Calculated properties

[SevenNet-l3i5 (machine-learned potential)] rutile GeO2(100) surface (P42/mnm), 9.0 Å film: surface energy = 0.79 J/m2
[PBE] orthorhombic Sn2TiHfO8 (Imm2): volume = 12.2 Å³/atom
[PBEsol] tetragonal PtW(110) surface (P4/mmm), 11.6 Å film: work function = 4.78 eV
[r2SCAN+D4] α-quartz SiO2 (P3221), (0001) surface, 7.3 Å film: ionization energy = 8.77 eV; vs expt.: SiO2 (amorphous): ionisation energy = 9.4 eV
[r2SCAN] cubic ZnRbH3 (Pm-3m): calculated band gap = 0.00 eV
[PBE] monoclinic WMoZr2O10 (Cm) (remark: doubtful: it includes the strain energy of another functional's geometry): formation energy = -2.63 eV/atom
[PET-MAD-S 1.6 (machine-learned potential)] rock-salt PbS(001) surface, 11.7 Å film: surface energy = 0.16 J/m2
[LDA] In5P2AsSb2 (Cm), neutral Sb vacancy (site 1 of 2), 30-atom cell: calculated gap between filled and empty levels = 0.000 eV
[r2SCAN] tetragonal NiLaBN (P4/nmm), neutral v_La defect, 32-atom cell: density of states within about 0.4 eV of the Fermi level = 0.352 states/eV per atom
[r2SCAN] tetragonal InScYN3 (I4mm): formation energy = -1.31 eV/atom
[HSE06@PBE] wurtzite ZnSe(10-10) surface, 6.9 Å film: calculated band gap = 2.87 eV; vs expt.: bulk ZnSe (wurtzite, P63mc): band gap = 2.8 eV (300 K, direct)
[PBEsol] BiSrS2F, isolated sheet: electron affinity = 4.38 eV
[PBEsol] hexagonal VAlC2(10-10) surface (P63mc), 11.4 Å film: mean distance to the nearest neighbour = 1.921 Å, distance between the film's outermost nuclei = 10.08 Å, shortest distance between two atoms = 1.838 Å
[PET-OMat-S+D3(BJ) (machine-learned potential)] TaReS4 (Pm), sheet, 3 layers: cleavage energy = 0.55 J/m2
[PBEsol] orthorhombic NiCoGeSi(010) surface (Pmc21), 11.6 Å film: work function = 4.38 eV
[PBE] A15 Nb3Ge (Pm-3n): lattice constant a = 5.154 Å; vs expt.: a = 5.158 Å (A15, neutron irradiated to 2.1e19 n/cm2, disordered, X-ray diffraction)
[LDA] alpha-Ti: calculated band gap = 0.00 eV; vs expt.: band gap = 0 eV (a metal, no gap)
[PBEsol] tetragonal ZnNaSb(100) surface (P4/nmm), 6.6 Å film: surface energy = 0.45 J/m2
[PBEsol+D3(BJ)] orthorhombic Sb2Se3 (Pnma), isolated sheet, 2 layers: electron affinity = 4.32 eV; vs expt.: Sb2Se3 (Pnma): electron affinity = 4.15 eV
[PBE] SnGe (F-43m), Sb substituting for Sn, 1 in 16 (remark: doubtful: it includes the strain energy of another functional's geometry): substitution energy = 0.49 eV
[PBE+D3(BJ)] hexagonal WSTe (P63mc), isolated sheet, 1 layer: cleavage energy = 0.71 J/m2
[r2SCAN+D3(BJ)] orthorhombic GaIn2As2Sb(010) surface (Imm2), 6.4 Å film: electron affinity = 4.21 eV
[PBEsol] orthorhombic SiGe (Cmc21), Ga_Si defect, under +2.4% of biaxial strain in the (10-10) plane, 12.5% Ga: lattice constant a = 4.007 Å, lattice constant b = 6.679 Å, lattice constant c = 6.618 Å, mean distance from the doped site to its 4 nearest neighbours = 2.461 Å, change in volume per atom = -0.430 %
[HSE06@PBE] tetragonal ZrO2(100) surface (P42/nmc), 9.0 Å film: ionization energy = 6.29 eV
[PBEsol+U] hexagonal Mn3Cd2O8 (P63mc), F_O defect (next to 3 Mn), 1 in 16: net spin moment of the cell = 19 μB, largest spin moment on one atom = 3.853 μB
[PBE+D3] rhombohedral SrBaF4 (R-3m), neutral Sr_Ba defect, 24-atom cell, from the pure elements (remark: doubtful: it includes the strain energy of another functional's geometry): formation energy = -0.10 eV
[PBE] hexagonal TaC (P63mc): density of states within about 0.4 eV of the Fermi level = 0.365 states/eV per atom
[PBE] orthorhombic SiC7 (Amm2): lattice constant a = 2.671 Å, lattice constant b = 5.404 Å, lattice constant c = 7.689 Å, density = 3.356 g/cm³, mean distance to the nearest neighbour = 1.597 Å, mean distance from Si to its 4 nearest neighbours = 1.765 Å
[PBEsol] monoclinic GaInPAs(010) surface (Cm), 8.1 Å film: surface energy = 0.64 J/m2
[PBE] In4Al2As3Sb3 (P1), neutral Sb vacancy (next to 4 In), 24-atom cell: mean outward shift of the defect site's first shell of neighbours = -0.176 Å, largest shift of a host atom = 0.727 Å
[PBEsol] cubic MnNi6Se8 (Fm-3m), neutral v_Se defect (6-fold site), 30-atom cell, from the pure elements (remark: doubtful: it includes the strain energy of another functional's geometry): formation energy = 2.58 eV
[PW91] rhombohedral NaKI2(11-20) surface (R-3m), 9.4 Å film: ionization energy = 5.24 eV